Crystal & Space group & Case & Method & Remark & Result \\
\hline
V$_3$GaNiSe$_8$ & No. 160 & - & r2SCAN & - & calculated VBM–CBM gap 0.1 eV \\
W$_2$ScCuO$_8$ & No. 2 & - & HSE06 & - & ε$_∞$ 4.85; refractive index 2.20; birefringence 0.251; reflectance R (hν < E$_g$) 0.141; electronic polarizability 19.2 Å³ per formula unit \\
SnCuLa$_3$S$_7$ & No. 173 & - & r2SCAN & - & specific heat c$_v$ at 298 K 0.336 J/(g K) \\
MoTa$_2$Ba$_3$O$_9$ & No. 164 & at 600 K & r²SCAN+U & - & cubic-to-harmonic force ratio in percent at classical thermal displacements 21; 4ph percentage of the scattering rate of heat-carrying modes 9; percentage of κ$_{lat}$ carried by phonon coherences 12 \\
fergusonite-type TaNdO$_4$ & - & - & r2SCAN & - & Nd a-axis RMS displacement at 298 K 0.065 Å; root-mean-square displacement of neodymium atoms along b at 298 K 0.063 Å; rms displacement of Nd along c at 298 K 0.068 Å; Ta a-axis RMS displacement at 298 K 0.061 Å; root-mean-square displacement of tantalum atoms along b at 298 K 0.065 Å; rms displacement of Ta along c at 298 K 0.056 Å \\
PdCrF6 & P-1 & at 300 K & r²SCAN+U & - & a-axis phonon thermal conductivity κ$_{ph}$ 9.2 W/m·K; lattice thermal conductivity along the b axis 7.8 W/m·K; phonon thermal conductivity parallel to c 12 W/m·K \\
ErNiGa4 & Cmcm & - & r2SCAN & - & square root of the mean-square Fermi velocity 0.70 ×10⁶ m/s; Allen–Dynes logarithmically averaged phonon energy 13 meV; Allen–Dynes root-mean-square phonon frequency ω$_2$ 15 meV; λ⟨ω²⟩ 110 meV²; λ-weighted median phonon energy 13 meV; phonon cutoff energy 35 meV \\
SnHgAg$_2$SeS$_3$ & No. 8 & - & r²SCAN with spin–orbit coupling & The undoped crystal's own electrons and holes change the coefficient by 10 μV/K or more up to 10¹⁸ per cm³ at 300 K, up to 10¹⁹ at 600 K and up to 10²⁰ at 900 K, and the second set's often at heavier doping and lower temperature too. Those values, of which some even have their sign reversed, hang on the gap, and on giving electrons and holes the same relaxation time. r2SCAN usually makes a gap too narrow. HSE06 gives these bands a gap of 0.83 eV & intrinsic thermopower along the third most conductive direction at room temperature -288 uV/K; intrinsic thermopower along the third most conductive direction at 600 K -151 uV/K; intrinsic thermopower along the third most conductive direction at 900 K -114 uV/K \\
Ni$_2$LuO$_4$ & No. 227 & - & r²SCAN+U & has imaginary modes; without LO-TO splitting & ω$_{max}$(Γ) 686 cm^-1 \\
V$_4$O$_{13}$As$_2$ & No. 1 & - & r²SCAN and HSE06 & - & static dielectric constant 12 \\
SrZnPdF6 & P312 & - & r2SCAN & - & rms displacement of Sr along c at 298 K 0.089 Å; rms thermal displacement of Sr atoms normal to the c axis at 298 K 0.105 Å; rms displacement of Zn along c at 298 K 0.120 Å; rms thermal displacement of Zn atoms normal to the c axis at 298 K 0.096 Å; rms displacement of Pd along c at 298 K 0.110 Å; rms thermal displacement of Pd atoms normal to the c axis at 298 K 0.092 Å \\
Sr3Mn2FeO9 & P-3m1 & at 600 K & r²SCAN+U & metallic, and in good metals electrons carry most of the heat; the lattice part leaves out scattering by electrons, so may be too high & lattice contribution to the thermal conductivity along a within one grain of size 100 nm 2.9 W/m·K; lattice thermal conductivity along the b axis within a single 100 nm grain 2.9 W/m·K; intragranular κ$_{lat}$ along the c axis (grain size 100 nm) 2.6 W/m·K \\